Simulation summary

Task: estimate the transition-state theory on ωB97M-V//PBE0-D3(BJ) result for the gas-phase reaction Rh(iPr-amd)3 + NH3 → Rh(NH2)(iPr-amd)2 + HiPr-amd (iPr-amd: N,N'-diisopropylacetamidinato) (remark: not checked against measurements; the saddle lies below the separated products; the barrier from the reactants' complex may be much higher).
Answer: log10 of the pseudo-first-order rate constant in s⁻¹ at 100 Pa of co-reactant and 200 °C -4.6, log10 of the pseudo-first-order rate constant in s⁻¹ at 100 Pa of co-reactant and 300 °C -1.8 and log10 of the pseudo-first-order rate constant in s⁻¹ at 100 Pa of co-reactant and 400 °C 0.1

Q: What does HSE06 on r²SCAN+rVV10 geometries give for wurtzite GaN with Ca on 12.5% of the cation sites and Ti on 12.5% of the cation sites (stress-free, one quasi-random Ga36Ca6Ti6N48 cell, lowest unconstrained path found for polarization reversal in 48 formula units) (remark: not checked against measurements)?
A: The transition-state energy for polarization switching, relative to the initial polar state is 73.8 meV per formula unit.

Q: What does RPBE-D3//r²SCAN+rVV10 give for SiH3(NMe2) adsorbed on bare β-Si3N4(0001) (molecularly adsorbed at 0.67 per nm²) (remark: not checked against measurements; the surface is metastable, as it has a lower form; at best metastable, as a reacted form is lower in r2SCAN+rVV10)?
A: The adsorption energy, defined as E(adsorbate/surface) − E(surface) − E(free adsorbate) is -1.93 eV.

Task: estimate the transition-state theory on optB88-vdW//r²SCAN+rVV10 result for RuO4 adsorbed on amorphous HfO2 with 6.7 F per nm² (1.19 nm² cell, gas at 10 Pa) (remark: not checked against measurements; one patch of a glass that a learned potential made; the slab has a lower form).
Answer: log₁₀ of the equilibrium fractional surface coverage of the undissociated molecule at 250 °C, reactions excluded -3.4

Task: estimate the DFT (r2SCAN) result for an O atom (of a hydroxyl; neighbours Zn at 1.99 Å (which has 4 O), Zn at 2.13 Å (4 O), In at 2.29 Å (6 O); H at 0.989 Å; 0.99 Å from the defect) at interstitial H (charge +1; as a hydroxyl; nearest metals Zn at 2.5 Å, Zn at 2.5 Å, In at 2.7 Å, In at 2.9 Å and Zn at 3.1 Å) in amorphous In-Zn mixed oxide with a molar In-to-Zn ratio of 1:2 (remark: such values missed their lab check; a learned potential made the glass; includes a lasting rearrangement of the glass; the sign means little, as η is near 1).
Answer: C_Q(¹⁷O) -4.68 MHz and η$_{Q}$ 0.90

Task: estimate the rev-vdW-DF2 result for Ru(CH$_{3}$C(CH)C(CH$_{2}$)CH$_{3}$)(CO)$_{3}$(a) → Ru(CO)$_{3}$(a) + CH$_{3}$C(CH)C(CH$_{2}$)CH$_{3}$(a) on ruthenium (10$\bar{1}$1).
Answer: stretched Ru-C bond length in the TS geometry (bond breaking) 2.91 Å, transition-state imaginary-mode wavenumber with immobile slab atoms, sign dropped 115 cm-1, net atomic Bader charges summed over the adsorbate in the transition state -1.49 e and zero-point energy correction to the forward activation energy -0.05 eV

Task: estimate the r²SCAN+rVV10 result for an H-stacked WS$_{2}$-on-MoS$_{2}$ bilayer in metal-over-metal (AbA CbC) registry (sites lettered from the bottom, anions in capitals, strained to a common lattice, doped by two symmetric gates, carriers at 300 K, atoms held fixed, steps are vacuum above minus below, each extrapolated to the plane midway between the outermost atoms) (remark: this method missed its lab check).
Answer: electrostatic potential step Δφ at a 2D electron density of 3×10¹³ cm⁻² 305.8 mV

Task: estimate the transition-state theory on optB88-vdW//r²SCAN+rVV10 result for MoCl5 adsorbed on a full inhibitor layer of pinacolborane (bound by HBpin + H* → BC6H12O2* + H2; 2.8 per nm²) on amorphous SiO2 with 4.1 OH per nm² (1.45 nm² cell) (remark: not checked against measurements; one patch of a glass that a learned potential made; the reference layer relaxed to a lower form; the slab has a lower form; with estimated vibrations).
Answer: Arrhenius activation energy for molecular desorption (400 °C) 0.71 eV, 250 °C rate constant for desorption as the intact molecule, as log10(k/s⁻¹) 9.6, 400 °C rate constant for desorption as the intact molecule, as log10(k/s⁻¹) 11.2 and 550 °C rate constant for desorption as the intact molecule, as log10(k/s⁻¹) 12.2

Task: estimate the DFT-LDA result for Ti-doped polar orthorhombic ZrO$_{2}$ (Pca2₁) with Ti on 25% of cation sites (fully relaxed Zr$_{24}$Ti$_{8}$O$_{64}$ supercell, one special quasi-random structure) (remark: not checked against measurements).
Answer: a-axis lattice constant 5.155 Å, unit-cell parameter b 4.927 Å and c-axis length 4.963 Å

Task: estimate the harmonic transition-state theory on rev-vdW-DF2 result for the surface reaction Al(CH$_{3}$CH(CH$_{2}$)CH$_{3}$)3Cl(ads) + Ti(CH$_{3}$)Cl$_{2}$(ads) → Al(CH$_{3}$CH(CH$_{2}$)CH$_{3}$)2Cl(ads) + Ti(CH$_{3}$CH(CH$_{2}$)CH$_{3}$)(CH$_{3}$)Cl$_{2}$(ads) on Al$_{3}$Ti(110) with Al termination (remark: this method missed its lab check on barriers).
Answer: common logarithm of the rate constant of the forward reaction in s⁻¹ per site, at 200 °C and unit coverages 0.9, common logarithm of the rate constant of the forward reaction in s⁻¹ per site, at 300 °C and unit coverages 2.8, common logarithm of the rate constant of the forward reaction in s⁻¹ per site, at 400 °C and unit coverages 4.0 and log10 of the reverse rate coefficient in s⁻¹ per surface site at 300 °C, for unit coverages of the reacting species -1.4

Task: estimate the DFT (r2SCAN) result for the 96 O atoms in InGaZnO$_{4}$ quenched into the amorphous state at 270 K ps⁻¹ (undefected host, quenched structure no. 8) (remark: not checked against measurements; a learned potential made the glass).
Answer: mean O 1s core-level binding-energy shift for the 4 sites with 1 In, 1 Ga and 2 Zn nearest neighbors (initial state, relative to the mean of all O sites) 0.35 eV and initial-state O 1s BE shift vs. the overall O mean, averaged over the 3 atoms with 1 In and 3 Zn nearest neighbors 0.02 eV

Q: What does r²SCAN-D4/SMD//B3LYP-D4 with no outer waters and a literature proton hydration energy give for the aqueous equilibrium [In(C6H5N3)(H2O)5]³⁺ + H2O ⇌ [In(C6H4N3)(H2O)6]²⁺ + H⁺ (ligand, in any protonation state: benzotriazole) (remark: the same calculation in ωB97M-V/SMD missed its lab check; the method's mean absolute error on like measurements is 4.0 log units)?
A: The acidity constant pK_a at 25 °C is 2.9.

Task: estimate the RPBE result for one layer of pseudomorphic Cu on Ir(111) (remark: the added element's arrangement is assumed).
Answer: WF 4.61 eV

Q: What does r²SCAN+rVV10 give for the reaction HfCp(NMe2)3 → C11H22HfN3* + H* (by C-H scission; HfCp(NMe2)3 = (cyclopentadienyl)tris(dimethylamido)hafnium) at a full inhibitor layer of butyl(dimethylamino)dimethylsilane (bound by SiMe2(nBu)(NMe2) → SiC8H20N* + ½ H2; 2.0 per nm²), less one molecule per cell, on clean (110) surface of tungsten (supercell area of 1.48 nm²) (remark: not checked against measurements)?
A: The E(adsorbed products) − E(separated reactants) is -2.28 eV.

Task: estimate the CCSD(T)//ωB97X-D3(BJ) result for the gas-phase electron-impact dissociative ionization e + AsFCl$_{2}$ → AsFCl⁺ + Cl + 2e (remark: not checked against measurements).
Answer: 0 K thermochemical threshold energy 12.07 eV

Q: What does rev-vdW-DF2//r²SCAN+rVV10 give for the reaction F(g) → F(surface) on F adsorbed on clean GaN(10$\bar{1}$0), coverage 2.0 nm⁻² (cell area 0.99 nm²) (remark: not checked against measurements)?
A: The mean ΔE$_{rxn}$ from zero up to this coverage is -3.86 eV.

Task: estimate the ωB97X-D3(BJ) result for the gas-phase proton-transfer reaction SiHCl$_{3}$ + HCOOH → SiHCl$_{2}$OCHO + HCl.
Answer: reacting Si-Cl bond length in reactant 1 2.03 Å, Mayer bond index for the Si-Cl bond that reacts in the first reactant 1.22, Si Hirshfeld charge (first reactant) 0.35 e, H–O interatomic distance for the bond undergoing reaction in the second reactant 0.97 Å and MBO of the reacting H–O bond in reactant 2 0.95

Q: What does DFT (r2SCAN) give for C at the asymmetric 31° grain boundary (-5 -3 4)/(-3 2 1) in θ-CuAl2 (lowest configuration found in the search, areal density 1.81 solute atoms/nm²) (remark: not checked against measurements)?
A: The average ΔE$_{seg}$ per solute relative to the lowest-energy bulk site in CuAl$_{2}$ (negative values favor segregation) is -0.80 eV.

Task: estimate the r²SCAN on HSE06 geometries result for a B–Co defect pair ($\mathrm{B_{Si}}$–$\mathrm{Co_{i}}$) in diamond cubic Si (No. 227) (charge 0, spin 1, about C3v symmetry, nucleus: Si with 4 Si at 2.35 to 2.37 Å, 4.4 Å from the atom with the most spin, mean of 6 alike) (remark: the isotropic part lacks core polarization).
Answer: ²⁹Si isotropic hyperfine coupling constant -4.93 MHz and anisotropic ²⁹Si hyperfine constant b (A∥ = a + 2b) -0.67 MHz

Task: estimate the r²SCAN+rVV10 result for wurtzite-structure ZnO with 33.3% of its cation sites occupied by Mg ((0001) film, -3% biaxial strain, Zn$_{32}$Mg$_{16}$O$_{48}$ SQS cell, homogeneous polarization switching via the h-BN-like structure).
Answer: c-axis spontaneous polarization, half the polarization change on switching 96.0 μC cm⁻², mean anion–cation relative displacement 1.405 Å and Z* of an anion averaged over its travel -1.94 e

Q: What does transition-state theory on optB88-vdW//r²SCAN+rVV10 give for the reaction MoO2Cl2 → MoO2Cl* + Cl* at a full inhibitor layer of 1,2,4-triazole (bound by triazole → C2H2N3* + ½ H2; 5.6 per nm²) on clean TiN(100) (1.78 nm² slab cell, gas phase at 10 Pa) (remark: not checked against measurements; the product can fall back, so it assumes a further step that takes 1 s; with estimated vibrations)?
A: The log10 of the net rate per site in s⁻¹ at 250 °C, ignoring competing reactions is -11.8, the log10 of the net rate per site in s⁻¹ at 400 °C, ignoring competing reactions is -11.8 and the log10 of the net rate per site in s⁻¹ at 550 °C, ignoring competing reactions is -12.2.

Task: estimate the RPBE + transition-state theory with a kT/h prefactor result for an O vacancy near the interface of SiO$_{2}$ on the ±c polar faces of 4H-SiC (3.1 Å into the amorphous SiO2 from interface 1, the Si face, (0001), of 4H-SiC against SiO2, total charge 0, reaction: Si-Si + H2 → Si-H + H-Si) (remark: one path at one site in one model; not checked against measurements).
Answer: log₁₀ of the forward reaction rate (s⁻¹) including zero-point energy at 125 °C -5.7, log₁₀ of the forward reaction rate (s⁻¹) including zero-point energy at 400 °C 2.1, log10 k$_{r}$ (s⁻¹, ZPE-corrected, T = 125 °C) -14.7 and log10 k$_{r}$ (s⁻¹, ZPE-corrected, T = 400 °C) -3.2

Q: What does r²SCAN on HSE06 geometries give for P substituting for Si in HfSiO$_{4}$ (No. 141) (charge 0, spin 1/2, about C2 symmetry, nucleus: O with 1 Si at 1.63 Å and 2 Hf at 2.12 to 2.26 Å, 3.31 Å from the atom with the most spin, mean of 2 alike) (remark: this charge is never the stable one)?
A: The ¹⁷O nuclear quadrupole coupling e²Qq/h is -2.52 MHz and the net unpaired spin inside the atomic Voronoi polyhedron is 0.015 electrons.

Task: estimate the r²SCAN+rVV10//rev-vdW-DF2 result for Nb3Cl8 (P-3m1) (remark: not checked against measurements; open d shells are described poorly without a U).
Answer: E$_{f}$ -1.65 eV per atom
Measurements on it find a formation enthalpy of -1610 kJ/mol (Nb3Cl8 type).